Rh3Ga2Al2 (R-3m), (0001) surface, 20.2 Å film / HSE06 (remark: doubtful: it includes the strain energy of another functional's geometry) / surface energy: 1.26 J/m2
Sr2Ir3AgGa4 (P-4m2), neutral O interstitial, 30-atom cell / r2SCAN / density of states within about 0.4 eV of the Fermi level: 0.414 states/eV per atom
Zn₈BeTe₉ (Cm), pair arrangement: intermediate / HISS / calculated widest gap near the Fermi level: 2.779 eV / calculated gap between filled and empty levels: 2.779 eV
InTeI (C2/m), neutral Te_I, 36-atom simulation cell / vdW-DF-cx / net spin moment of the cell: 1 μB / largest spin moment on one atom: 0.711 μB
MgAu2Bi (P4/mmm), neutral Bi vacancy, 32-atom cell / r2SCAN / mean outward shift of the defect site's first shell of neighbours: -0.133 Å / largest shift of a host atom: 0.428 Å
NbTaLu₂O₈ (P2), Zr_Lu (site 2 of 2), substituted fraction x = 1/4 / EV93 / net spin moment of the cell: 0.996 μB / largest spin moment on one atom: 0.389 μB
Al₅P₂Sb₃ (Imm2) / PBEsol / volume: 25.4 Å³/atom
Al₂RuTi (F4̄3m), Sc_Ti, substituted fraction x = 1/16 / PET-MAD-S 1.6 (machine-learned potential) / substitution energy: 0.25 eV
Al₄GaAsSb₄ (R3m), (112̄0) slab, thickness t = 4.3 Å / HSE06 / calculated band gap: 2.09 eV
AlIr₂TaSr (I4̄m2) / PBEsol / volume: 19.7 Å³/atom
Mn2RuSn (F-43m) / PET-OMat-S (machine-learned potential) / volume: 15.4 Å³/atom
InAg₄ (R3̄m), (0001) slab, thickness t = 11.7 Å / r2SCAN+SOC (remark: doubtful) / density of states within about 0.2 eV of the Fermi level: 0.367 states/eV per atom
AlInS₂ (C2) / optB88-vdW / mean electron mass: 0.54 m_e
YNbO4 (I41/amd) / TASK / mean electron mass: 1.08 m_e
AlAg₇ (I4/mmm), (100) slab, thickness t = 8.1 Å / EAM (force field) / surface energy: 0.99 J/m2
ZnBe₂BaB₂O₆F₂ (P3̄), neutral B_Be, 42-atom simulation cell / HSE06 / calculated widest gap near the Fermi level: 6.736 eV / calculated gap between filled and empty levels: 0.000 eV
double perovskite RuLa₂LiO₆, neutral Li_La, 40-site supercell, all Δμ = 0 relative to the elemental phases / r2SCAN (remark: not the ground state) / defect formation energy: 7.71 eV
tetragonal Heusler Rh₂MnSb / BLYP / density of states within about 0.2 eV of the Fermi level: 0.395 states/eV per atom / mean Fermi velocity: 5.087 10⁵ m/s / spin polarisation near the Fermi level: -1.40 % / largest spin moment on one atom: 3.605 μB
RbK3Au2Sb2 (Pm), neutral Au vacancy, 32-atom cell, from the pure elements / SCAN+rVV10 (remark: doubtful: it includes the strain energy of another functional's geometry) / defect formation energy: 1.41 eV
AlFeGe (P4₂/mmc), Co_Fe, substituted fraction x = 1/8 / r2SCAN / substitution energy: -0.57 eV
Fr₄OCl₂ (I4/mmm), (100) slab, thickness t = 5.8 Å / N12 / electron affinity: 1.33 eV
AgMgSr, slab cut parallel to the (100) plane, ca. 9 Å thick, in the ordered crystal's own setting, outermost Ag sites occupied by Hg / SCAN+rVV10 / work function: 3.15 eV
SnCu₂S₂Se (Cmc2₁), (110) slab, thickness t = 5.8 Å / optB86b-vdW / ionization energy: 5.21 eV
K2MgZrSe4 (P2/m) / PBEsol / transverse speed of sound in a polycrystal: 2.423 km/s / elastic Debye temperature: 271.9 K
AlCoNb (Pnma) / PBEsol / lowest optical phonon at the zone centre (negative if imaginary): 89.75 cm⁻¹
Pb₃S₂Se (Immm), (100) slab, thickness t = 8.4 Å / optPBE-vdW / calculated band gap: 1.22 eV
Mo₃V₃Sb₂ (R32), (101̄0) slab, thickness t = 8.1 Å / HSE06 / work function: 4.04 eV
Zn₂IrSr (P6₃/mmc) / PBEsol / calculated band gap: 0.00 eV
AlB2-type YB2 (P6/mmm), Sr substituting for Y, 1 in 8 / r2SCAN+rVV10 (remark: doubtful: it includes the strain energy of another functional's geometry) / substitution energy: 3.02 eV
Ga₂CuIr₂FeHf₂ (P4̄m2) / PBEsol / density of states within about 0.4 eV of the Fermi level: 0.483 states/eV per atom / spin polarisation near the Fermi level: 21.45 % / largest spin moment on one atom: 0.466 μB
HfTiC2, (100) film, about 10 Å thick ({110} on the underlying cubic axes), with Nb for the outermost Ti / PBEsol / mean distance to the nearest neighbour: 2.127 Å / height between the outermost atoms: 7.839 Å / distance from a replaced site to the nearest atom of the rest of the film: 2.018 Å
NiCo₃Ru₂ (P3m1), (112̄0) slab, thickness t = 6.5 Å / HSE06 (remark: doubtful: it includes the strain energy of another functional's geometry) / surface energy: 2.22 J/m2